Simulation summary

* reconstructed amorphous Al₂O₃ with F, one impact of a neutral 5 eV H atom, straight down the normal, aimed 1.32 Å off the F atom sitting 0.7 Å above the top and 1.45 Å off the Al atom sitting 0.5 Å below the top, slab at 0 K: r2SCAN molecular dynamics (remark: one trajectory, not a mean; a learned potential made the glass) greatest recoil energy of any of the slab's F atoms 0.04 eV